Computed values

According to PBEsol, BaSrSi8O18 in P312 has a mean electron effective mass of 0.51 electron masses.

According to optPBE-vdW, Cd2Mg3STe4 in R3m has a mean electron effective mass of 0.19 electron masses.

At the AM05 level, MgZn5Se6 in P3m1 shows a mean electron effective mass of 0.11 electron masses.

At the HSE06 level, Cd2SnSiSb4 in I-4 shows a mean electron effective mass of 0.03 electron masses.

According to r2SCAN, TlKF2 in R-3m has a mean electron effective mass of 0.63 electron masses.

According to PBEsol+U, NaCuAsO4 in I-4 (remark: doubtful) has a mean electron effective mass of 7.54 electron masses.

According to PBEsol, Mg2AlBiO6 in R3 has a mean electron effective mass of 0.38 electron masses.

At the r2SCAN+D3(BJ) level, Zn8SnGe3O16 in Cm shows a mean electron effective mass of 0.26 electron masses.